DFT results

When the (001) surface of SrUO4 (Pbcm) is calculated with r2SCAN meta-GGA, the surface energy is 0.92 J/m2.

When K₂NiSnSe₄(110) surface (I4/mcm, tetragonal) (non-spin-polarized) is calculated with r2SCAN meta-GGA, the surface energy is 0.23 J/m2.

When In₁₆SnSe₇S₁₆(201) surface (Cmm2, orthorhombic) is calculated with r2SCAN meta-GGA (remark: may be polar), the surface energy is 0.42 J/m2.

When V₄Au₂C₂N(0001) surface (P-3m1, trigonal) is calculated with r2SCAN meta-GGA, the surface energy is 0.94 J/m2.

We ran r2SCAN meta-GGA on the (132) surface of LiHf2ZrRu2Ir3Al2Si (Imm2) (remark: may be polar) and found that its surface energy is 2.13 J/m2.

We ran r2SCAN meta-GGA on W₃PtC₂(10-11) surface (P-6m2, hexagonal) and found that its surface energy is 3.20 J/m2.

When hexagonal YGaO₃(10-10) surface (P6₃cm, hexagonal) is calculated with r2SCAN+rVV10, the surface energy is 1.29 J/m2.

We ran r2SCAN meta-GGA on Th₂Pd₆B(111) surface (Fm-3m, cubic) and found that its surface energy is 0.92 J/m2.

When CoPdPt₂(221) surface (P4/mmm, tetragonal) is calculated with r2SCAN meta-GGA, the surface energy is 1.90 J/m2.

When Y₂WO₆(21-1) surface (P2/c, monoclinic) is calculated with r2SCAN meta-GGA, the surface energy is 1.00 J/m2.

We ran r2SCAN meta-GGA on Sc₄Ti₃WN₈(101) surface (Pmmn, orthorhombic) and found that its surface energy is 1.95 J/m2.

When the (110) surface of Tm3BO6 (Cmc21) is calculated with r2SCAN meta-GGA, the surface energy is 1.53 J/m2.

We ran r2SCAN meta-GGA on the (01-12) surface of FeGaO3 (R-3) and found that its surface energy is 1.33 J/m2.

When SrZnTe₂(101) surface (Pnma, orthorhombic) is calculated with r2SCAN+rVV10, the surface energy is 0.41 J/m2.

When Li₂Mg₃Ni(0001) surface (P-3m1, trigonal) (non-spin-polarized) is calculated with r2SCAN meta-GGA, the surface energy is 0.73 J/m2.

We ran r2SCAN+rVV10 on B-type Gd₂O₃(40-1) surface and found that its surface energy is 1.29 J/m2.